When Al(CH3)3* on Al-terminated RuAl(100) at a preadsorbed Cp coverage of 3.1 nm⁻² (lateral cell area: 1.61 nm²) is calculated with rev-vdW-DF2, the Al–C bond length in the adsorbate is 1.98 Å.